Q: What does DD-PBE0 on HSE06 geometries give for a vacancy–gallium defect pair (V(As)–Ga(As)) in zincblende GaAs [#216] (charge 0, spin 1/2, about C1 symmetry, nucleus: As with 4 Ga at 2.40 to 2.51 Å, 3.8 Å from the atom with the most spin) (remark: the isotropic part lacks core polarization)?
A: The Fermi contact hyperfine constant of ⁷⁵As is 67.2 MHz and the ⁷⁵As anisotropic hyperfine constant b (A∥ = a + 2b) is 18.8 MHz.